bare Mo(110), reaction SiH3(NiPr2) → SiH2(NiPr2)* + H* (SiH3(NiPr2) = (diisopropylamino)silane) at a full inhibitor layer of aniline (bound by aniline → C6H6N* + ½ H2; 2.6 per nm²), less one molecule per cell,, 1.54 nm² cell | r2SCAN+rVV10 (remark: not checked against measurements; other bonds change too) | reaction energy to the adsorbed products, relative to the separated reactants: -4.22 eV